Simulation summary

We ran harmonic transition-state theory on optB88-vdW//rev-vdW-DF2 on the reaction Rh(PF3)* → Rh* + PF3* on Rh(111) precovered with 6.0 P per nm² (1.01 nm² cell) (remark: the same calculation in rev-vdW-DF2 missed its lab check on clean surfaces' barriers; the surface itself rearranges; the barrier may be too high, as the path starts above the reactants' lowest state) and found that its common logarithm of the rate constant of the back reaction in s⁻¹ per site, at 300 °C and unit coverages is 4.8.
We ran harmonic transition-state theory on rev-vdW-DF2 on the bond-breaking step BH₃* → BH₂* + H* on chlorine-precovered molybdenum (321), 7.2 Cl nm⁻² (1.11 nm² cell) (remark: this method missed its lab check on clean surfaces' barriers; the layer rearranges into a higher form than its reference, and a lower one may exist) and found that its common logarithm of the rate constant of the back reaction in s⁻¹ per site, at 300 °C and unit coverages is 8.4.
When the surface reaction Ru(CH₂CHCHCH₂)(CO)₂_ads → Ru(CO)₂_ads + CH₂CHCHCH₂_ads over Ru(0001) is calculated with harmonic transition-state theory on RPBE//rev-vdW-DF2 (remark: a ligand is bound by another atom than usual; the saddle has no imaginary mode on a rigid slab), the common logarithm of the rate constant of the back reaction in s⁻¹ per site, at 300 °C and unit coverages is 9.2.
We ran harmonic transition-state theory on optB88-vdW//rev-vdW-DF2 on the reaction Si3H8* → SiH3SiHSiH3* + H* on Si-terminated NbSi2(10-12) precovered with 7.8 CH3 per nm² (1.53 nm² cell) (remark: the same calculation in rev-vdW-DF2 missed its lab check on clean surfaces' barriers; the surface itself rearranges; the layer rearranges into a higher form than its reference, and a lower one may exist; an adsorbed state may be short-lived; the barrier may be too high, as the path starts above the reactants' lowest state; may include a further rebuilding of the surface) and found that its common logarithm of the rate constant of the back reaction in s⁻¹ per site, at 300 °C and unit coverages is 5.9.
We ran harmonic transition-state theory on r2SCAN+rVV10//rev-vdW-DF2 on H₂ dissociation (H₂* → 2 H*) on Ir(211) with 1.8 preadsorbed CH₂CHCH₂ per nm² (1.09 nm² cell) (remark: the same calculation in rev-vdW-DF2 missed its lab check on clean surfaces' barriers; the saddle is mainly another motion than the bond's breaking) and found that its common logarithm of the rate constant of the back reaction in s⁻¹ per site, at 300 °C and unit coverages is -1.8 and its log10 of the reactive uptake coefficient at 300 °C, excluding site blocking by the layer is -1.6.
We ran harmonic transition-state theory on rev-vdW-DF2 on cleavage of SiH₃Cl* into SiH₂Cl* and H* on NiSi(111) with Ni/Si termination and 1.9 preadsorbed EtCp per nm² (1.54 nm² cell) (remark: this method missed its lab check on clean surfaces' barriers; no saddle, as the path falls straight to the products) and found that its common logarithm of the rate constant of the back reaction in s⁻¹ per site, at 300 °C and unit coverages is 1.5 and its log10 of the reactive uptake coefficient at 300 °C, excluding site blocking by the layer is -0.5.
We ran harmonic transition-state theory on optB88-vdW//rev-vdW-DF2 on the decomposition of chemisorbed or physisorbed SiFI2 to surface-bound SiI2 and F on Co/Si-terminated CoSi2(110) (remark: the same calculation in rev-vdW-DF2 missed its lab check on barriers; an adsorbate has partly split) and found that its common logarithm of the rate constant of the back reaction in s⁻¹ per site, at 300 °C and unit coverages is 7.6.